DFT (PBE) predicts that Ti3Gd2Rb2O10 (I4/mmm, No. 139) has a maximum local moment m_max of 6.85 μB, a magnetisation μ0M of 0.00 T and a magnetic energy difference ΔE = E_other − EFM (lowest-energy other order) of -2 meV per magnetic atom. r2SCAN+U gives WScMn2O6 (P1, No. 1) a maximum local moment m_max of 4.14 μB, a magnetisation μ0M of 0.00 T and a magnetic energy difference ΔE = E_other − EFM (lowest-energy other order) of -33 meV per magnetic atom. r2SCAN+rVV10 gives PuBiTe (I4/mmm, No. 139) a maximum local moment m_max of 5.07 μB, a magnetisation μ0M of 0.00 T, a modulus of the electron spin polarization P(EF) of 0.0 % and a magnetic energy difference ΔE = E_other − EFM (lowest-energy other order) of -26 meV per magnetic atom. r2SCAN meta-GGA predicts that IrSr4O7 (P-42_1m, No. 113) has a maximum local moment m_max of 1.14 μB, a magnetisation μ0M of 0.00 T and a magnetic energy difference ΔE = E_other − EFM (lowest-energy other order) of -14.6 meV per magnetic atom.